Calculated properties

[r²SCAN] CaPd2Au5 (Pbam): Ca 3d partial density of states at the Fermi level per eV per Ca atom = 0.16, Pd 4d partial density of states at the Fermi level per eV per Pd atom = 0.17, Au 5d partial density of states at the Fermi level per eV per Au atom = 0.066
[r²SCAN] Ba2Mg3InGe4 (P-4m2): Ba 5d partial density of states at the Fermi level per eV per Ba atom = 0.11, In 5s partial density of states at the Fermi level per eV per In atom = 0.13, In 5p partial density of states at the Fermi level per eV per In atom = 0.084, Ge 4s partial density of states at the Fermi level per eV per Ge atom = 0.026, Ge 4p partial density of states at the Fermi level per eV per Ge atom = 0.19
[r²SCAN] YNi2In5 (Immm): Y 4d partial density of states at the Fermi level per eV per Y atom = 0.54, Ni 3d partial density of states at the Fermi level per eV per Ni atom = 0.39, In 5s partial density of states at the Fermi level per eV per In atom = 0.053, In 5p partial density of states at the Fermi level per eV per In atom = 0.21
[r²SCAN] Pd2InAl (P4/mmm): Pd 4d partial density of states at the Fermi level per eV per Pd atom = 0.20, In 5s partial density of states at the Fermi level per eV per In atom = 0.071, In 5p partial density of states at the Fermi level per eV per In atom = 0.34, Al 3p partial density of states at the Fermi level per eV per Al atom = 0.27
[r²SCAN] Ba8AlSn2 (C2/m): Ba 5d partial density of states at the Fermi level per eV per Ba atom = 0.30, Al 3p partial density of states at the Fermi level per eV per Al atom = 0.19, Sn 5s partial density of states at the Fermi level per eV per Sn atom = 0.014, Sn 5p partial density of states at the Fermi level per eV per Sn atom = 0.057
[r²SCAN] PdAu14Sn (Amm2): Pd 4d partial density of states at the Fermi level per eV per Pd atom = 0.30, Au 5d partial density of states at the Fermi level per eV per Au atom = 0.089, Sn 5s partial density of states at the Fermi level per eV per Sn atom = 0.089, Sn 5p partial density of states at the Fermi level per eV per Sn atom = 0.52
[r²SCAN] La4RhSn (P21/m): La 5d partial density of states at the Fermi level per eV per La atom = 0.71, La 4f partial density of states at the Fermi level per eV per La atom = 0.072, Rh 4d partial density of states at the Fermi level per eV per Rh atom = 0.20, Sn 5s partial density of states at the Fermi level per eV per Sn atom = 0.024, Sn 5p partial density of states at the Fermi level per eV per Sn atom = 0.26
[r²SCAN] ScHfTi (P-6m2): Sc 3d partial density of states at the Fermi level per eV per Sc atom = 0.52, Hf 5d partial density of states at the Fermi level per eV per Hf atom = 0.65, Ti 3d partial density of states at the Fermi level per eV per Ti atom = 0.92